Fm-3m Mg2Si(110) on Pm-3m CsBr(110), fit 2 / r2SCAN+rVV10 / work of separation: 0.329 J/m² / shortest interfacial contact distance: 2.62 Å / interfacial dipole energy: 1.98 eV
stannite Ag2ZnSnS4(110) deposited on monoclinic SrNb2O6(011) / r2SCAN+rVV10 / work of separation: 0.708 J/m² / shortest interfacial contact distance: 2.30 Å / interfacial dipole energy: 2.47 eV
In0.5Al0.0625Ga0.4375As/InAlP (In fraction 0.5625) interface on a (001) In0.5625Al0.4375P substrate / HSE06 with spin–orbit coupling / valence band step from In0.5625Al0.4375P to In0.5Al0.0625Ga0.4375As: 0.798 eV / theoretical band gap E_g of In0.5Al0.0625Ga0.4375As: 0.840 eV
body-centered tetragonal In(001)/cubic Li3Sb(100), coincidence cell 2 / r2SCAN+rVV10 with HSE06 band edges (remark: this method failed a lab check: a barrier's change between two metals on one substrate) / E_c − E_F at the interface: 0.825 eV / E_F − E_v at the interface: 0.204 eV